When MnNi3F8 (P2/m, monoclinic) is calculated with PBEsol, the shortest F–neighbor distance in the first coordination shell is 1.982 Å and the maximum distance from F to its first-shell neighbors is 2.071 Å. When ordered Cs0.5Rb0.5BiF4 (P2/m, monoclinic) is calculated with PBEsol, the shortest F–neighbor distance in the first coordination shell is 2.231 Å and the maximum distance from F to its first-shell neighbors is 2.586 Å.